{"compound": "monoclinic ZrO2", "space_group": "P21/c", "system": "Ca on Zr's site next to Ta on Zr's site, charge -2, spin 1/2, about C1 symmetry, nucleus: O with 1 Zr at 1.98 Å, 1 Ta at 2.00 Å and 1 Ca at 2.35 Å, 2.0 Å from the atom with the most spin", "method": "HSE06 hybrid DFT", "a_iso(¹⁷O) [MHz]": 6.35, "anisotropic ¹⁷O hyperfine coupling constant b (A∥ = a + 2b) [MHz]": -2.29, "atomic spin population (Voronoi partitioning) [electrons]": 0.034, "l = 0 projected spin population in the atom's PAW sphere [electrons]": -0.001, "net p-electron spin within the atom's projector augmented-wave sphere [electrons]": -0.005}